Calculated properties

SrAg2GeSe2S2 [C2, monoclinic] | r2SCAN | r2SCAN gap without SOC: 0.57 eV